crystal	space group	case	theory	result	measured
cubic GaMg$_2$Pd	Fm-3m	wavelength: 633, thickness: 10	PBEsol	CIE 1976 a,b chroma 6; solar absorptance of a flat surface 21 %; daylight transmission through a film of thickness 10 nm 26 %; spectral bandwidth of optical hyperbolicity 0.00 eV	-
rhombohedral Cl$_6$K$_3$Tb	R3	-	r²SCAN	max. k_t² 2.4 %; d$_{33}$,max 14.4 pC/N; piezoelectric coefficient e$_{33}$ along the direction of its maximum 0.15 C m⁻²; max. clamped-film piezoelectric constant e31,f 0.11 C m⁻²; largest g$_{33}$ over all crystal orientations 266.7 mV m/N; max. harvester FoM e$_{31}$,f²/ε 0.2 GPa	-
orthorhombic K$_2$O$_7$Ti$_3$	Aem2	-	r2SCAN+rVV10	magnetic moment 0.0 μB per atom	-
hexagonal BaLiSb	P6$_3$/mmc	-	r²SCAN	high-frequency relative permittivity 8.48; lowest optical phonon frequency ω$_{opt}$(Γ) 64 cm^-1; ω$_{max}$(Γ) with LO–TO splitting 341 cm^-1; mean polar phonon frequency 83 cm^-1	-
tetragonal Li$_2$O$_4$PbSi	I-42m	-	r²SCAN	ε$_∞$ (r2SCAN) 4.05	-
tetragonal CsP$_3$Pd$_4$	P4/mmm	-	PBEsol	phonon contribution to the resistivity at T = 300 K along the best-conducting axis 31.18 micro-ohm cm; ratio of the largest to the smallest principal resistivity 16.78; line resistivity at 8 nm linewidth and 300 K (square cross-section) 38.5 micro-ohm cm	-
tetragonal B$_4$Li$_2$O$_7$	I4$_1$cd	-	r²SCAN	mass per unit volume 2.41 g/cm3; decomposition energy (negative if stable) 1 meV/atom; cohesive energy 6.27 eV atom⁻¹	density = 2.45 g/cm³ (single crystal)
rhombohedral CrFe$_3$H$_4$O$_8$	R3m	-	r2SCAN+rVV10	volume per atom 9 Å³/atom	-
monoclinic AgNO$_3$·H$_2$O	C2	-	r2SCAN with spin-orbit coupling	r2SCAN spin splitting at the valence band maximum 17 meV; r2SCAN-calculated Rashba SOC parameter α of the VB edge 0.18 eV Å; single-axis spin fraction at the valence band edge in r²SCAN 99 %; r2SCAN overall share of valence-band-edge spins along a single axis 76 %; CBM spin splitting (r2SCAN) 0.000 meV	-
tetragonal Bi$_2$Co$_2$NbSc	I-42d	-	r2SCAN+rVV10	formation energy from the elements -0.3 eV atom⁻¹	-
tetragonal CuLiO	I4/mmm	-	HSE06	calculated band gap 2.3 eV	-
trigonal BeC$_4$Ti$_2$V$_2$	P3m1	-	LDA	magnetic moment 0.0 μB per atom	-